DFT results

* TiVN2 [P4/mmm]: DFT-r2SCAN relative area of the {001} form in the equilibrium morphology 33.9 %
* NaCl-type MnN, (100) surface: DFT-r2SCAN (remark: on (100), next to Mn and N) r2SCAN activation energy for H2 dissociation from the gas phase 1.109 eV, r²SCAN co-adsorption energy of adjacent H2 fragments 0.53 eV, TS energy for H2 bond scission calculated with the r2SCAN meta-GGA 1.11 eV
* ZnPSeS2 [C2/m]: G0W0 with spin-orbit coupling calculated Eg 3.07 eV
* Hg2Ir2O7 [Fd-3m]: r²SCAN+rVV10 E_f -0.76 eV atom⁻¹
* Y6Co2In [Immm]: DFT-r2SCAN surface energy γ of the lowest-energy face in its most stable termination 0.99 J m-2
* Cs2Ga2As2O [C2/m]: r²SCAN+rVV10 volume 26.0 Å³/atom
* Ba4Cu40P16N [P1], NM calculation: DFT-r2SCAN calculated Eg 0.00 eV
* Be15CrO16 [Cm], (041) surface: DFT-r2SCAN surface formation energy 1.27 J m-2
* W3Ru5B2 [P2/m], NM calculation: DFT-r2SCAN E_f -0.13 eV atom⁻¹
* FeB2 [Pnma]: DFT-PBEsol total magnetic moment per atom 0.00 Bohr magnetons per atom
* Y4ThN4 [R-3m]: DFT-r2SCAN bulk modulus K 122 GPa
* Ba2AgGa7 [P-4m2], (112) surface: DFT-r2SCAN surface formation energy 0.74 J m-2
* SrIr4In2Ge4 [I-42m]: DFT-r2SCAN bulk modulus K 145 GPa
* Zr2Si [P-62m]: DFT-r2SCAN shear modulus μ 75 GPa, Young's modulus of elasticity 189 GPa
* matlockite-type BaIF [P4/nmm]: DFT-HSE06 calculated Eg 5.06 eV
* PbSn(BO3)2 [R-3], (0001) surface: DFT-r2SCAN ΔE_ads of undissociated H2 at the r²SCAN level -0.07 eV